Q: What does ωB97M-V//ωB97X-D3(BJ) give for the gas-phase dissociation Fe(C4H6)(CO)3⁻ (rearranged) → Fe(CO)3⁻ + 1,3-C4H6 (ligand: butadiene) (remark: not checked against measurements; the double hybrid and the other functionals disagree; a ground state's spin is unsure)?
A: The dissociation energy at 0 K is 1.63 eV.

Task: estimate the HSE06 hybrid DFT result for interstitial W in monoclinic HfO2 (P21/c) (with the pure elements as reservoirs) (remark: a lower state may be missing; an unsure finite-size correction; a hybrid suits this metal reservoir poorly; not checked against measurements).
Answer: formation energy with Fermi level at valence band top (charge +6) -8.68 eV

Q: What does r2SCAN+rVV10//rev-vdW-DF2 give for the reaction Rh(CH2CHCH2)3(g) + Al(CH3)3(g) → RhAl(s) + 2 CH3CHCH2(g) + 3 C2H4(g) (remark: this method missed its lab check, putting depositions too far uphill)?
A: The electronic reaction energy is -1.80 eV, the reaction free energy with each gas at 1 bar (200 °C) is -3.93 eV, the reaction free energy with each gas at 1 bar (300 °C) is -4.36 eV and the reaction free energy with each gas at 1 bar (400 °C) is -4.78 eV.

Task: estimate the HSE06 (relaxed in HSE06) result for interstitial O in amorphous In-Ga oxide (In:Ga = 1:1) (at a site where it rests at charge 0 as a peroxide ion, with O bonded to Ga at 1.93 Å, and O bonded to Ga at 1.87 Å, Ga at 1.91 Å, Fermi level at the conduction band minimum, against ½O2) (remark: a learned potential made the glass; not checked against measurements, and a related check on crystals missed; one site in one model).
Answer: formation energy (charge 0) 1.38 eV, formation energy (charge -1) 0.54 eV and formation energy (charge -2) -0.66 eV

Q: What does HSE06 hybrid DFT give for amorphous InGaZnO4 with one O atom replaced by F (on the oxygen site formerly bound to zinc at 1.97 Å, gallium at 2.01 Å and indium at 2.11 and 2.54 Å, Fermi energy at the conduction band edge, with respect to ½F2 and ½O2) (remark: a learned potential made the glass; not checked against measurements; one site in one model; includes a lasting rearrangement of the glass; a lower form of another sort isn't counted)?
A: The formation energy (charge -1) is 0.51 eV.

Q: What does r2SCAN meta-GGA give for Al-doped InGaZnO4 (R3m, 6.25% of Zn sites, 7.7×10²⁰ cm⁻³) (Ga/Zn layer-ordered crystal, periodic neutral dopants, pristine r2SCAN cell, no SOC) (remark: not checked against measurements)?
A: The dopant scattering potential for electrons (rms matrix element times cell volume, between states 0.60 Å⁻¹ apart and 1.09 eV from the band edge) is 3 eV Å³.

Task: estimate the DD-PBE0 on r2SCAN geometries result for an extra Na atom in fluorosilicate glass (SiOF) with 7% F (charge q = +1, average of all cells) (remark: not checked against measurements; the glass is a bond-switching model).
Answer: barrier to migrate 10 Å from its lowest site 0.48 eV

Q: What does transition-state theory on optB88-vdW//r2SCAN+rVV10 give for imidazole adsorbed on clean TiN(100) (1.16 nm² periodic slab model) (remark: not checked against measurements; its electronic state is in doubt)?
A: The Arrhenius activation energy of molecular desorption (250 °C) is 1.00 eV, the log10 of the rate constant of molecular desorption in s⁻¹ (150 °C) is 4.8, the log10 of the rate constant of molecular desorption in s⁻¹ (250 °C) is 7.1, the log10 of the rate constant of molecular desorption in s⁻¹ (350 °C) is 8.6 and the log10 of the rate constant of molecular desorption in s⁻¹ (450 °C) is 9.7.

Task: estimate the ωB97M-V//r2SCAN+rVV10 result for the reaction O-H* + Ru(EtCp)2 → O-Ru(EtCp)* + EtCpH (Ru(EtCp)2 = bis(ethylcyclopentadienyl)ruthenium) at a full inhibitor layer of tris(dimethylamino)(methyl)silane (bound by SiMe(NMe2)3 + H* → SiC5H15N2* + C2H7N; 0.7 per nm²) on methylated amorphous SiO2 with 2.8 Si-CH3/nm² and 1.4 OH/nm² (model of SiOCH) (1.45 nm² periodic slab model) (remark: not checked against measurements; one patch of a glass that a learned potential made; the slab may have a lower form).
Answer: transition-state energy (relative to the separated reactants) 1.98 eV, activation barrier (from the adsorbed state) 2.79 eV, shift of the transition-state energy by the inhibitor (inhibited less uninhibited surface, each at its best site) 0.54 eV, reaction energy (from the separated reactants to the adsorbed products) 1.12 eV and reaction energy (from the separated reactants to the separated products) 2.50 eV

Task: estimate the rev-vdW-DF2//r2SCAN+rVV10 result for a neutral Si atom on Ga's site in clean GaAs(001)-β2(2×4) (2.55 nm² simulation cell) (remark: r2SCAN+rVV10 missed its lab check; the reference has a trapped carrier, so it depends on that one's depth).
Answer: segregation energy from the sixth atomic layer to the second atomic layer (a fourfold site) (negative if favourable) -0.22 eV and segregation energy from the sixth atomic layer to the second atomic layer (a threefold site) (negative if favourable) -0.03 eV

Task: estimate the r2SCAN meta-GGA result for P substituting for Al at the coincidence interface of Al3Sc(111) with Ti(0001) (one solute atom per 0.87 nm², matched at 1:4 surface cells, rotated by 0°, Ti strained by -1.6% and -1.6%) (remark: this method missed its lab check; an idealized interface, with no sites tried inside the Ti; a lower structure may exist; a lower, rearranged form isn't counted; the conductor would break within itself first).
Answer: Rice-Wang change in the work of separation per solute atom (negative if embrittling) (solute on the Ti fracture surface) -0.33 eV and change in the work of separation per area (solute on the Ti fracture surface) -0.06 J/m²

Task: estimate the optB88-vdW//rev-vdW-DF2 result for cyclo[C(CH3)(SiH2)CHCHCHCH] adsorbed on Sc/Si-terminated ScSi(010) (axes c < a < b) (remark: the same calculation in rev-vdW-DF2 missed its lab check; the program warned about an electronic state).
Answer: formation energy (against CH4(g), SiH4(g) and H2(g)) 4.64 eV

Task: estimate the r2SCAN+rVV10 result for wurtzite GaN with Ca on 16.7% of the cation sites and Sn on 16.7% of the cation sites (stress-free, one quasi-random Ga32Ca8Sn8N48 cell).
Answer: mean Born effective charge of N (perpendicular to c) -2.70 e and mean Born effective charge of N (along c) -2.80 e

Task: estimate the r2SCAN meta-GGA result for a pair made of a Ti atom occupying a Ga lattice site and a native O interstitial in β-Ga2O3 (charge +1, at a 6-fold site of Ga and a 3-fold site of O, C1 symmetry, local vibrational mode: the only one, mainly a stretch of O-O) (remark: its lab check passed, but had no case like this).
Answer: harmonic wavenumber 863 cm-1, harmonic wavenumber (¹⁸O in place of ¹⁶O at the defect's O) 845 cm-1 and harmonic wavenumber (¹⁸O in place of ¹⁶O at an O 1.49 Å from the defect's O) 838 cm-1

Q: What does r2SCAN+rVV10 give for Mo(110)-(2×1)-O (0.5 ML, threefold hollow sites) after adsorption of 14.3 Cl atoms/nm² (in-plane supercell area: 1.12 nm2) (remark: a rebuilt layer, which a real surface needn't reach; from a provisional projection)?
A: The mean ICOHP of the intact back bonds to O before the modification (lifted surface Mo bonded to 3 Cl of the added atoms) is -3.89 eV and the mean ICOHP of the intact back bonds to O after the modification (lifted surface Mo bonded to 3 Cl of the added atoms) is -7.87 eV.

Task: estimate the PBEsol at r2SCAN's lattice result for N at an interstitial site in ordered Hf0.5Zr0.5O2 (#7) (polar orthorhombic phase, Hf and Zr in alternate (001) planes, charge 0, at a 3-fold site of O, C1 symmetry, local vibrational mode: the only one, mainly a stretch of O-N) (remark: its lab check passed, but had no case like this).
Answer: harmonic wavenumber 1141 cm-1

Task: estimate the r2SCAN+rVV10 result for a free-standing (011) film of 6 cation layers cut from polar orthorhombic (Pca21) ZrO2 (polar axis c, with 1 × (F⁻ added on the positive face and O replaced by F on the negative face) per 38 Å² cell) (remark: not checked against measurements).
Answer: mean cation Bader charge in cation layer 1 (counted from the polarization's positive face) 2.65 e, mean cation Bader charge in cation layer 2 (counted from the polarization's positive face) 2.66 e, mean cation Bader charge in cation layer 3 (counted from the polarization's positive face) 2.68 e, mean cation Bader charge in cation layer 4 (counted from the polarization's positive face) 2.67 e, mean cation Bader charge in cation layer 5 (counted from the polarization's positive face) 2.70 e and mean cation Bader charge in cation layer 6 (counted from the polarization's positive face) 2.63 e

Task: estimate the r2SCAN meta-GGA result for SiGe (F-43m) with In on 1.56% of the Si sites (3.7×10²⁰ cm⁻³) (ordered alloy, periodic array of neutral dopants, at the undoped r2SCAN lattice) (remark: not checked against measurements).
Answer: mean linear lattice strain if the cell were freed 0.148 %, linear lattice strain per dopant density 4.04 Å³ and calculated change in the band gap from the dopants' lattice strain alone 0.007 eV

Task: estimate the r2SCAN+rVV10 result for 2L PtS2 with parallel AbC BcA stacking (stacking written from the bottom layer up, anion sites capitalized) (remark: not checked against measurements).
Answer: energy relative to AbC AbC stacking 20.43 meV per unit cell

Task: estimate the r2SCAN meta-GGA result for wurtzite GaN with B on 8.33% of the cation sites ((0001) film at +2% biaxial strain, one quasi-random Ga44B4N48 cell, uniform polarization reversal through the layered hexagonal structure).
Answer: spontaneous polarization (half the charge switched along c) 130.6 μC/cm²

Task: estimate the transition-state theory on r2SCAN+rVV10 result for bis(2,4-dimethylpentadienyl)ruthenium adsorbed on a full inhibitor layer of acetylacetone (enol) (bound by Hacac → C5H7O2* + ½ H2; 2.5 per nm²) on clean (0001) surface of ruthenium (lateral cell area 1.57 nm², under 10 Pa of gas) (remark: not checked against measurements; with estimated vibrations).
Answer: log10 of the equilibrium fractional coverage by the intact molecule, ignoring reactions (250 °C) -7.7

Task: estimate the PBE0-D3(BJ)//ωB97X-D3(BJ) result for the gas-phase dissociation Sn(OEt) → Sn + OEt (remark: not checked against measurements; an atom's spin-orbit lowering may be too small; a structure keeps a stray imaginary mode).
Answer: bond dissociation energy at 0 K 2.99 eV

Q: What does B2GP-PLYP-D3(BJ)//ωB97X-D3(BJ) give for the gas-phase dissociative electron attachment e⁻ + SiH2F → SiH2⁻ + F (remark: not checked against measurements)?
A: The thermochemical threshold energy at 0 K is 4.41 eV.

Q: What does RPBE ΔSCF on r2SCAN+rVV10 geometries give for a C atom (in C6H7; bonded to 3 H and C) of reacted Pt(MeCp)Me3 (split into C3H9Pt (on Si and Ti) and C6H7 (on Ti)) on bare (001) surface of C54-TiSi2 (surface coverage 0.64 nm⁻²) (remark: its lab check passed, but had no case like this; the thin slab distorts; the surface is metastable, as it has a lower form; other products may be lower)?
A: The core-level C 1s binding energy (from the Fermi level, calibrated to one measured line) is 285.24 eV.

Q: What does r2SCAN+rVV10 give for the etch step *Ga + *OH + HF(g) + HF(g) → *Ga-F + HF(g) + H2O(g) (HF turning OH into H2O, with a second HF as the proton's relay) on GaAs(110), with one OH on each top Ga and one H on each top As (in-plane supercell area: 1.35 nm2) (remark: the surface is metastable, as it has a lower form)?
A: The zero-point correction to the activation barrier (from the adsorbed state) is -0.01 eV, the zero-point correction to the transition-state energy (relative to the separated reactants) is 0.14 eV, the zero-point correction to the co-adsorption energy of both molecules before reaction is 0.15 eV and the zero-point correction to the reaction energy (from the separated reactants to the separated products) is 0.02 eV.

Task: estimate the transition-state theory on RPBE//r2SCAN+rVV10 result for the reaction N-GaMe2* + NH3 → N-GaMe(NH2)* + CH4 (co-reactant's ligand exchange; following N-H* + GaMe3 → N-GaMe2* + CH4; the grafted Ga is bonded to one N and one NH2 of the surface) on β-Si3N4(0001) terminated with 6.0 NH2 and 6.0 NH groups per nm² (1.50 nm² simulation cell) (remark: r2SCAN+rVV10 missed its lab check on barriers).
Answer: log10 of the rate of crossing the barrier in s⁻¹ (from the gas at 1 Torr, per free site, 100 °C) -14.0, log10 of the rate of crossing the barrier in s⁻¹ (from the gas at 1 Torr, per free site, 200 °C) -10.1, log10 of the rate of crossing the barrier in s⁻¹ (from the gas at 1 Torr, per free site, 300 °C) -7.6 and log10 of the rate of crossing the barrier in s⁻¹ (from the gas at 1 Torr, per free site, 400 °C) -5.8

Q: What does rev-vdW-DF2 give for OSiO* dissociation to SiO* + O* on the CoAl(110) surface exposing both Al and Co (remark: not checked against measurements)?
A: The reaction energy (each species adsorbed separately) is 0.15 eV.

Q: What does LAK on r2SCAN geometries give for a Zn atom (bonded to 4 O; 3.59 Å from the defect) at an O vacancy holding one H (charge +1; as H on metal; the missing O was bonded to 1 In, 1 Ga and 1 Zn; nearest metals Ga at 1.8 Å, In at 2.0 Å, Zn at 2.8 Å, In at 3.4 Å and Zn at 3.7 Å) in amorphous InGaZnO_x (In/Ga/Zn molar ratio 5/1/6) (remark: such values missed their lab check; a learned potential made the glass; the sign means little, as η is near 1)?
A: The quadrupole coupling C_Q of ⁶⁷Zn is 18.6 MHz.

Q: What does r2SCAN ΔSCF give for a native Al interstitial in alpha-Al2O3 (#167) (charge +1, atom: Al with 6 O at 1.94 to 2.16 Å and 2 Al at 2.18 to 2.40 Å, part of the defect) (remark: such values missed their lab check, which had only other elements)?
A: The core-level Al 2p binding-energy shift (relative to the perfect crystal) is -1.40 eV, the initial-state part of the Al 2p shift (relative to the perfect crystal) is -0.78 eV and the final-state (screening) part of the Al 2p shift (relative to the perfect crystal) is -0.62 eV.

Task: estimate the r2SCAN-D4/SMD//B3LYP-D4 result for the cleavage of the Si–N bond by aqueous F⁻ in the Si(CH2SiH3)(OH)2-NHSiH3 cluster model of SiCN (3 extra explicit H2O, [etchant] = 1 M, associative pathway) (remark: this method missed its lab check; ωB97M-V's Si-N barriers are far below those from measured etch rates).
Answer: Gibbs energy barrier at 25 °C (largest rise from the reactants or any minimum reached first) 64.0 kJ/mol and log10 of the Eyring rate per bond in s⁻¹ (25 °C, 1 mol/L of etchant) 1.6

Q: What does RPBE//rev-vdW-DF2 give for SiH3F* dissociation to SiH2F* + H* on the NiSi(111) surface exposing both Ni and Si (remark: not checked against measurements)?
A: The reaction energy (each species adsorbed separately) is -1.16 eV.

Q: What does r2SCAN ΔSCF on r2SCAN+rVV10 geometries give for a C atom (in CO; bonded to O, and to Ir of the surface; one of 2 alike) of reacted CoCp(CO)2 (split into C5H5Co (on Ir) and 2 × CO (on Ir)) on pristine iridium (111) substrate (surface coverage 0.98 nm⁻²) (remark: not checked against measurements; other products may be lower)?
A: The core-level C 1s binding-energy shift (relative to C bonded to O and Co in gaseous CoCp(CO)2, after adding the adsorbate-free surface's work function) is -1.07 eV, the initial-state part of the C 1s shift (relative to C bonded to O and Co in gaseous CoCp(CO)2, after adding the adsorbate-free surface's work function) is 1.58 eV and the final-state (screening) part of the C 1s shift (relative to C bonded to O and Co in gaseous CoCp(CO)2, after adding the adsorbate-free surface's work function) is -2.65 eV.